Computed values

r²SCAN+rVV10 predicts that C2/c ZnSiO3(100) on P42/mnm TiO2(101) has a work of separation per unit area of 1.34 J/m2, a shortest interfacial contact distance of 1.92 Å and an interfacial dipole energy of -1.34 eV. r²SCAN+rVV10 gives P6$_{3}$/mmc TaS$_{2}$(0001)/Fm$\bar{3}$m VH$_{2}$(111) a work of separation per unit area of 0.953 J/m2, a shortest interfacial contact distance of 2.25 Å and a ΔΦ (TaS$_{2}$ relative to VH$_{2}$) of 1.61 eV. r²SCAN+rVV10 predicts that I4/mcm Zr2Si(001) on P42/mnm MgF2(100) (remark: this method failed a lab check: work of separation) has a work of separation per unit area of 0.895 J/m2. r²SCAN+rVV10 predicts that Fm$\bar{3}$m Al(111)/P6$_{3}$/mmc Sc$_{2}$O$_{2}$S(0001) (remark: this method failed a lab check: work of separation) has a work of separation per unit area of 0.720 J/m2. r²SCAN+rVV10 gives Pm-3m BaZrO3(110) on Imma SiB3(100), fit 2 a work of separation per unit area of 2.44 J/m2, a shortest interfacial contact distance of 1.42 Å and an interfacial dipole energy of -1.87 eV. r²SCAN+rVV10 gives Cmcm ZrSi(010)/F$\bar{4}$3m ZnS(100) (remark: this method failed a lab check: work of separation) a work of separation per unit area of 1.44 J/m2. r²SCAN+rVV10 predicts that Fm$\bar{3}$m Na$_{2}$S(110)/F$\bar{4}$3m GaN(110) has a work of separation per unit area of 1.40 J/m2, a shortest interfacial contact distance of 2.30 Å and an interfacial dipole energy of -1.84 eV. r²SCAN+rVV10 predicts that P212121 Ag2SiO3(010) on P-4m2 InGaSb2(100) [zincblende (110)] has a work of separation per unit area of 1.37 J/m2, a shortest interfacial contact distance of 2.04 Å and an interfacial dipole energy of 0.476 eV. r²SCAN+rVV10 predicts that P$\bar{3}$m1 SrMg$_{2}$N$_{2}$(10$\bar{1}$1)/R$\bar{3}$c TeO$_{3}$(01$\bar{1}$2) has a work of separation per unit area of 2.79 J/m2, a shortest interfacial contact distance of 1.31 Å and an interfacial dipole energy of -4.99 eV. r²SCAN+rVV10 predicts that I4$_{1}$/a CaWO$_{4}$(001)/Pnma Sb$_{2}$S$_{3}$(100) has a work of separation per unit area of 0.263 J/m2, a shortest interfacial contact distance of 2.70 Å and an interfacial dipole energy of 0.206 eV. r²SCAN+rVV10 gives P2$_{1}$/c Pd$_{7}$Se$_{2}$(001)/Fm$\bar{3}$m Cu(100) a work of separation per unit area of 2.67 J/m2, a shortest interfacial contact distance of 2.47 Å and a ΔΦ (Pd$_{7}$Se$_{2}$ relative to Cu) of 0.421 eV. r²SCAN+rVV10 predicts that Fm$\bar{3}$m Co$_{2}$MnSi(110)/R$\bar{3}$m B$_{6}$As(01$\bar{1}$2) (remark: this method failed a lab check: work of separation) has a work of separation per unit area of 3.04 J/m2.